InNaSTe (space group Cc, No. 9) by PBEsol => static ε_r 10